First-principles data

Task: estimate the hybrid DFT (HSE06) result for Y4CuIn (1 0 0) in P2_1/m (thickness t = 10.4 Å).
Answer: work function 3.2 eV

Task: estimate the hybrid DFT (HSE06) result for Ba2Au6Ge3 in P-62m.
Answer: density of states within about 0.4 eV of the Fermi level 0.344 states/eV per atom